Relaxed structures from a DFT study of a Si vacancy near the interface of nitrided SiO2 on the polar faces of 4H-SiC

They can include metastable forms and reference structures, such as a clean host or a free molecule. Learned potentials proposed many of the starting structures, and made any amorphous part.

A periodic cell (C166H6N26O124Si243, charge -3, net moment 1 μB), relaxed in HSE06:
565
Lattice="10.6704 11.089 0 -11.524 11.089 0 -0.4669 -0.38 26.8402" pbc="T T T"
C -3.53 11.789 0.557
C 7.564 11.788 0.56
C 3.289 7.288 0.703
C 0.205 7.942 0.691
C -9.49 13.149 0.732
C 1.607 13.15 0.732
C 2.863 18.381 0.708
C -0.221 19.033 0.695
C -0.966 2.937 0.822
C -4.762 6.516 0.769
C -1.391 14.028 0.82
C -5.188 17.606 0.764
C 1.216 5.058 0.885
N -2.722 8.785 0.909
N 8.376 8.786 0.911
N -5.69 9.566 0.893
N 5.408 9.565 0.894
N -0.55 10.969 0.919
N 10.547 10.969 0.921
N -6.515 12.466 0.948
N 4.583 12.466 0.949
C 0.79 16.148 0.884
N -1.849 5.822 1.029
N -8.645 10.249 0.964
N 2.453 10.249 0.964
N -4.427 14.698 0.992
N 6.67 14.697 0.995
N -7.328 15.373 0.997
N 3.77 15.374 0.996
N -2.275 16.913 1.027
Si -6.069 7.855 1.31
Si 5.026 7.854 1.308
Si 1.993 8.548 1.348
Si -1.049 9.286 1.318
Si -3.991 10.007 1.279
Si 7.104 10.006 1.282
Si -1.791 12.221 1.331
Si 9.304 12.222 1.332
Si -1.477 20.376 1.32
Si 0.767 3.332 1.448
Si 2.946 5.516 1.448
Si -3.05 7.076 1.425
Si -6.956 10.758 1.39
Si 4.141 10.758 1.391
Si -9.944 11.413 1.383
Si 1.153 11.412 1.383
Si -4.838 12.991 1.371
Si 6.257 12.991 1.374
Si -7.761 13.678 1.389
Si 3.336 13.678 1.389
Si 0.342 14.421 1.447
Si 2.521 16.606 1.448
Si -3.477 18.165 1.424
Si 1.567 19.639 1.353
Si -2.32 4.136 1.457
Si -0.16 6.249 1.487
Si -2.747 15.225 1.455
Si -5.68 15.867 1.458
Si 5.417 15.866 1.461
Si -0.586 17.338 1.487
C -6.103 7.775 3.216
C 4.993 7.774 3.215
C 1.993 8.496 3.24
C -0.97 9.238 3.222
C -3.967 10.031 3.199
C 7.13 10.031 3.202
C -1.839 12.223 3.226
C 9.258 12.223 3.23
C 1.566 19.587 3.243
C -1.397 20.328 3.225
C 0.748 3.334 3.308
C -2.265 4.088 3.316
C 2.883 5.565 3.31
C -0.119 6.288 3.332
C -3.119 7.057 3.292
C -6.954 10.734 3.268
C 4.143 10.734 3.268
C -9.944 11.469 3.266
C 1.153 11.469 3.264
C -4.811 12.946 3.255
C 6.286 12.945 3.258
C -7.809 13.681 3.276
C 3.288 13.681 3.275
C 0.321 14.424 3.307
C -2.692 15.178 3.314
C -5.667 15.919 3.317
C 5.431 15.918 3.318
C 2.457 16.655 3.309
C -0.546 17.379 3.332
C -3.546 18.147 3.292
Si 0.301 1.606 3.903
Si 2.455 3.83 3.931
Si -0.549 4.562 3.94
Si -3.539 5.33 3.94
Si 4.583 6.064 3.924
Si 1.591 6.788 3.926
Si -1.407 7.539 3.922
Si -4.397 8.3 3.878
Si 6.698 8.299 3.878
Si -7.387 9.007 3.883
Si 3.708 9.007 3.883
Si 0.723 9.739 3.89
Si -2.257 10.487 3.862
Si 8.838 10.488 3.864
Si -5.246 11.231 3.896
Si 5.85 11.23 3.899
Si -8.236 11.96 3.911
Si 2.861 11.959 3.911
Si -0.125 12.694 3.902
Si -3.115 13.442 3.906
Si 7.981 13.443 3.909
Si -6.095 14.18 3.916
Si 5.002 14.179 3.917
Si 2.029 14.92 3.929
Si -0.976 15.651 3.937
Si -3.967 16.419 3.939
Si 4.158 17.154 3.924
Si 1.165 17.877 3.925
Si -1.835 18.628 3.921
Si 0.296 20.829 3.891
C 0.301 1.609 5.787
C 2.448 3.836 5.805
C -0.548 4.57 5.81
C -3.539 5.326 5.81
C 4.581 6.066 5.802
C 1.588 6.793 5.806
C -1.409 7.539 5.798
C -4.401 8.285 5.776
C 6.695 8.285 5.777
C -7.385 9.006 5.782
C 3.71 9.006 5.781
C 0.728 9.738 5.777
C -2.26 10.482 5.758
C 8.836 10.482 5.762
C -5.248 11.23 5.787
C 5.849 11.229 5.791
C -8.233 11.964 5.797
C 2.864 11.965 5.794
C -0.126 12.698 5.782
C -3.111 13.442 5.79
C 7.986 13.441 5.793
C -6.09 14.185 5.797
C 5.008 14.185 5.795
C 2.023 14.926 5.802
C -0.976 15.662 5.806
C -3.967 16.417 5.811
C 4.156 17.155 5.801
C 1.162 17.883 5.805
C -1.837 18.629 5.799
C 0.301 20.827 5.781
Si 0.737 3.338 6.421
Si -2.263 4.087 6.42
Si 2.876 5.566 6.428
Si -0.128 6.307 6.425
Si -3.116 7.051 6.431
Si -6.099 7.786 6.431
Si 4.994 7.788 6.43
Si 2.007 8.517 6.439
Si -0.978 9.261 6.427
Si -3.966 10.002 6.417
Si 7.127 10.001 6.419
Si -6.953 10.731 6.425
Si 4.139 10.731 6.429
Si -9.942 11.461 6.409
Si 1.155 11.46 6.414
Si -1.832 12.199 6.406
Si 9.263 12.201 6.406
Si -4.814 12.951 6.429
Si 6.28 12.951 6.431
Si -7.795 13.692 6.423
Si 3.304 13.691 6.422
Si 0.309 14.426 6.416
Si -2.69 15.175 6.417
Si -5.672 15.916 6.435
Si 5.428 15.915 6.435
Si 2.453 16.654 6.425
Si -0.555 17.395 6.418
Si -3.546 18.142 6.43
Si 1.583 19.604 6.434
Si -1.407 20.349 6.422
C -1.407 1.107 8.276
C 0.738 3.34 8.293
C -2.269 4.093 8.283
C -5.246 4.826 8.313
C 2.879 5.564 8.294
C -0.133 6.311 8.288
C -3.114 7.045 8.307
C -6.1 7.782 8.312
C 4.994 7.782 8.31
C -9.089 8.515 8.322
C 2.005 8.515 8.323
C -0.978 9.264 8.302
C -3.97 10 8.295
C 7.126 9.998 8.305
C -6.955 10.73 8.312
C 4.138 10.73 8.313
C -9.938 11.456 8.281
C 1.158 11.459 8.277
C -1.832 12.195 8.27
C -4.815 12.955 8.308
C 6.279 12.955 8.311
C -7.789 13.696 8.293
C 3.312 13.698 8.284
C 0.308 14.434 8.279
C -2.697 15.183 8.279
C -5.676 15.915 8.315
C 2.456 16.656 8.292
C -0.56 17.404 8.285
C -3.543 18.138 8.315
C -1.404 20.353 8.307
Si -1.004 2.843 8.873
Si -3.965 3.597 8.947
Si 1.164 5.104 8.902
Si -1.827 5.812 8.947
Si -2.685 8.775 8.949
Si 8.411 8.776 8.946
Si -11.639 10.988 8.941
Si -3.53 11.719 8.944
Si 7.558 11.722 8.942
Si -6.522 12.458 8.946
Si -9.487 13.171 8.893
Si 1.61 13.176 8.891
Si -1.428 13.927 8.87
Si -4.39 14.685 8.944
Si 0.74 16.19 8.888
Si -2.254 16.896 8.939
Si -4.817 6.551 8.957
Si 6.27 6.552 8.955
Si -7.803 7.282 8.963
Si 3.288 7.283 8.965
Si 0.288 8.028 8.97
Si -5.668 9.499 8.957
Si 5.415 9.499 8.959
Si -8.663 10.239 8.961
Si 2.424 10.242 8.978
Si -0.539 10.985 8.96
Si 4.566 12.457 8.952
Si -7.38 15.422 8.96
Si 3.72 15.417 8.957
Si -0.133 19.114 8.957
C -1.011 2.839 10.714
C -9.476 13.159 10.746
C 1.621 13.174 10.719
C -1.437 13.93 10.706
C 0.744 16.216 10.735
C -3.957 3.601 10.831
C 1.167 5.111 10.753
C -1.822 5.804 10.838
C -4.814 6.549 10.843
C -2.687 8.78 10.806
C -5.678 9.49 10.847
C 5.412 9.488 10.849
C -11.631 10.997 10.838
C -0.531 10.995 10.834
C -3.531 11.727 10.827
C 7.562 11.726 10.829
C -6.528 12.458 10.832
C 4.562 12.456 10.837
C -4.383 14.692 10.829
C -2.25 16.895 10.832
C -5.249 17.641 10.844
C -3.109 19.874 10.831
C -7.811 7.279 10.86
C 3.285 7.267 10.851
C 0.274 8.016 10.852
C -8.671 10.234 10.863
C 2.418 10.232 10.867
C -7.377 15.421 10.86
C 3.726 15.425 10.853
C -0.146 19.114 10.857
Si 0.734 3.343 11.146
Si 0.315 14.43 11.133
Si -1.39 1.151 11.438
Si -2.23 4.074 11.447
Si -1.797 12.225 11.447
Si -4.814 12.961 11.443
Si 6.266 12.966 11.445
Si -2.648 15.151 11.441
Si -3.533 18.14 11.437
Si -5.229 4.83 11.488
Si 2.842 5.551 11.509
Si -0.119 6.292 11.514
Si -3.094 7.068 11.459
Si -6.1 7.757 11.499
Si 4.975 7.759 11.511
Si -9.107 8.499 11.485
Si 1.966 8.502 11.494
Si -0.974 9.289 11.541
Si -3.957 9.998 11.47
Si 7.112 10.004 11.455
Si -6.949 10.728 11.464
Si 4.119 10.725 11.482
Si -9.931 11.489 11.504
Si -7.815 13.692 11.464
Si 3.265 13.693 11.475
Si -5.658 15.915 11.483
Si 2.422 16.634 11.488
Si -0.543 17.368 11.49
Si -1.406 20.375 11.474
Si 1.16 11.494 11.578
C 0.295 14.479 12.846
C 0.735 3.327 12.866
C -1.369 1.174 13.331
C -3.089 7.053 13.317
C 2.103 8.303 13.306
C -1.067 9.275 13.325
C -3.984 10.028 13.345
C 7.109 10.015 13.334
C -6.961 10.716 13.349
C -1.783 12.273 13.325
C -4.836 12.98 13.305
C 6.261 12.978 13.307
C -3.521 18.154 13.297
C -2.191 4.049 13.357
C -5.179 4.842 13.393
C 2.824 5.486 13.445
C -0.131 6.243 13.448
C -6.12 7.727 13.415
C 4.972 7.732 13.43
C -9.127 8.492 13.368
C 4.128 10.717 13.358
C 1.213 11.677 13.384
C -7.832 13.696 13.364
C 3.298 13.737 13.371
C -2.62 15.147 13.352
C -5.619 15.927 13.392
C 2.403 16.605 13.417
C -0.558 17.362 13.437
C -1.413 20.41 13.38
C -9.931 11.508 13.485
Si -0.017 12.924 13.839
Si 0.359 1.844 13.886
Si -2.692 2.364 13.921
Si 2.214 3.731 13.881
Si -0.37 4.394 13.897
Si -3.424 5.349 13.927
Si -7.403 8.985 13.919
Si -2.203 10.522 13.937
Si 8.798 10.56 13.934
Si -5.253 11.248 13.936
Si 5.809 11.253 13.932
Si -3.095 13.437 13.913
Si 1.788 14.824 13.861
Si -0.793 15.48 13.89
Si -3.857 16.422 13.913
Si -1.843 18.679 13.946
Si -6.538 5.964 14.047
Si -1.383 7.654 13.983
Si -4.369 8.278 13.965
Si 6.696 8.269 13.965
Si 3.65 9.002 13.98
Si -8.184 11.978 13.998
Si 2.85 11.987 13.982
Si -6.096 14.217 13.979
Si 4.998 14.233 13.98
Si 4.545 5.973 14.057
Si 1.542 6.732 14.129
Si -10.378 9.749 14.056
Si 1.143 17.822 14.067
C 0.744 3.283 15.173
C 0.322 14.41 15.155
H -4.386 8.271 15.447
H 6.737 8.271 15.444
O -3.143 5.446 15.539
O -7.613 8.946 15.543
O -3.566 16.555 15.529
O -2.7 2.183 15.561
O 3.461 8.935 15.588
O -2.536 10.743 15.571
O 8.554 10.735 15.572
O -7.879 12.061 15.623
O 3.215 12.09 15.608
O -3.143 13.289 15.555
O 4.569 5.68 15.698
N -1.533 7.757 15.712
N -5.217 11.505 15.682
N 5.876 11.499 15.675
N -6.153 14.195 15.743
N 4.97 14.197 15.746
O 4.112 16.755 15.691
N -2.011 18.871 15.665
N 0.308 20.525 15.807
N 1.594 6.793 15.89
N 1.201 17.893 15.854
Si -3.579 11.836 16.165
Si 7.489 11.839 16.172
H 0.322 14.373 16.244
H 0.729 3.253 16.26
Si -8.969 8.444 16.268
N 0.793 9.495 16.325
Si -6.455 12.554 16.275
Si 4.624 12.556 16.259
Si -2.067 6.298 16.416
Si 2.089 8.487 16.381
Si -2.533 17.416 16.419
O -0.732 5.348 16.649
Si -6.507 15.584 16.721
Si 4.572 15.568 16.722
O -1.167 16.543 16.708
Si -1.04 19.868 16.687
Si -0.555 8.723 16.842
Si 0.592 6.191 17.179
Si 0.184 17.353 17.164
O -5.025 5.164 17.739
O -5.385 16.242 17.709
O -3.298 17.861 17.745
O -0.392 18.779 17.72
O -2.854 6.669 17.758
O -8.52 8.447 17.801
O 7.492 11.927 17.758
O -3.598 11.963 17.753
O -7.589 15.022 17.837
O 3.469 14.982 17.815
O -1.737 20.784 17.83
O -0.106 7.482 17.875
O 2.748 8.187 17.86
O -6.618 12.605 17.896
O 4.508 12.595 17.886
O -1.483 9.506 17.972
Si -4.212 6.32 18.512
Si -4.64 17.42 18.511
O 1.153 5.538 18.607
O 0.731 16.756 18.601
O 5.965 7.645 18.71
O -5.097 7.675 18.682
Si 3.548 13.625 18.709
Si -7.523 13.673 18.735
O 0.28 0.659 18.835
O -0.14 11.614 18.792
O 2.087 12.974 18.89
O -9.006 13.071 18.946
Si -1.117 10.394 19.239
Si 10.011 10.477 19.215
Si 7.181 11.438 19.249
Si 2.508 8.74 19.329
Si -8.616 8.86 19.337
O -5.026 10.339 19.315
O 2.104 10.308 19.336
O 6.029 10.298 19.319
Si -3.875 11.492 19.253
O -9.025 10.422 19.391
Si 1.314 11.704 19.485
Si -9.798 11.834 19.561
Si -5.531 8.84 19.711
Si 5.531 8.801 19.754
O 8.57 10.833 19.778
O -2.494 10.944 19.837
O -3.689 5.794 19.95
O -7.127 8.786 19.946
O -4.068 16.877 19.919
Si 0.662 6.333 19.97
Si 0.264 17.474 20.013
O -0.972 6.15 20.141
O 1.442 7.772 20.095
O 3.96 8.729 20.063
O -4.144 12.84 20.114
O 6.949 12.771 20.131
O -1.372 17.3 20.133
O 1.023 18.93 20.083
O 4.13 13.838 20.204
O -6.921 13.866 20.219
O -0.415 9.768 20.61
O -0.808 20.924 20.572
Si -2.314 5.475 20.738
Si -2.713 16.597 20.747
O -2.212 3.842 20.834
O -2.596 14.971 20.877
O 6.259 8.434 21.148
O -4.882 8.459 21.136
O 1.035 11.885 21.098
O -10.097 11.974 21.163
Si -3.225 2.674 21.315
Si -3.623 13.79 21.321
O 1.162 5.631 21.377
O 0.768 16.765 21.391
Si -6.403 13.694 21.73
Si 4.655 13.674 21.712
Si -10.887 10.708 21.826
Si 0.215 10.671 21.811
O 6.073 14.445 21.86
O -4.99 14.474 21.886
O -2.541 6.05 22.23
O -3.438 10.371 22.18
O 7.642 10.387 22.172
O 4.977 12.147 22.169
O -6.079 12.161 22.168
O -2.961 17.215 22.215
O -2.506 1.821 22.498
Si -4.469 9.186 22.495
Si 6.627 9.189 22.504
O -2.919 12.909 22.488
O 3.537 14.2 22.742
O -0.564 0.103 22.77
O -9.842 9.942 22.804
O 1.245 9.92 22.821
O -0.967 11.211 22.761
O -7.537 14.194 22.753
Si 1.277 5.764 22.967
Si -2.532 11.419 22.991
Si 8.543 11.421 23.003
Si 0.861 16.869 22.993
O -5.743 9.814 23.26
O 5.342 9.808 23.252
O 2.324 6.898 23.45
O -3.773 8.108 23.428
O 1.833 4.36 23.523
Si -3.37 6.562 23.488
O 7.337 8.143 23.466
Si -6.219 11.322 23.541
Si 4.858 11.312 23.544
O 1.398 15.457 23.532
Si -3.793 17.681 23.494
O 1.906 18.003 23.462
O -4.702 5.665 23.698
O -0.096 6.099 23.749
O -5.125 16.783 23.687
O -0.523 17.204 23.749
O -7.778 11.294 23.884
O 3.308 11.274 23.914
Si 3.181 3.659 24.024
Si 2.747 14.744 24.025
Si 2.025 10.347 24.172
Si -9.055 10.366 24.16
O -2.88 11.115 24.566
O 8.204 11.105 24.573
O -6.517 7.305 24.677
O 4.568 7.308 24.67
O 4.194 4.676 24.77
Si -5.815 5.85 24.838
Si 5.284 5.862 24.832
O -2.459 6.518 24.805
Si -8.109 7.521 24.796
Si 2.971 7.504 24.787
O 5.725 11.945 24.782
O -5.365 11.951 24.787
O 3.754 15.763 24.774
O -2.883 17.604 24.807
O 2.533 9.031 24.938
O -8.538 9.053 24.921
Si -0.971 6.041 25.104
O -9.998 11.231 25.136
O -8.879 13.632 25.068
O 2.212 13.624 25.063
Si -1.395 17.133 25.11
O -0.047 2.161 25.236
O 1.088 11.221 25.151
O -0.474 13.251 25.235
O -2.818 2.358 25.37
O -3.242 13.455 25.368
O -1.117 4.464 25.49
Si 7.182 11.947 25.523
Si -3.904 11.951 25.517
O -1.534 15.556 25.487
Si 1.433 1.66 25.697
Si 1.003 12.741 25.698
Si -1.359 2.907 25.847
Si -1.782 13.998 25.846
O 2.547 6.698 26.14
O -0.301 7.135 26.138
O 2.118 17.81 26.143
O -0.726 18.23 26.14
O -5.008 5.867 26.228
O -5.431 16.969 26.222
H 0.791 4.684 26.636
H 0.363 15.772 26.636
